{"formula": "Zr3Ru3Ge2Si", "sg": "No. 189", "xc": "optB88-vdW", "computed band-gap energy [eV]": 0.00}
{"formula": "AgCu2I4", "sg": "No. 111", "case": "under 1 GPa pressure", "xc": "HSE", "computed band-gap energy [eV]": 0.00}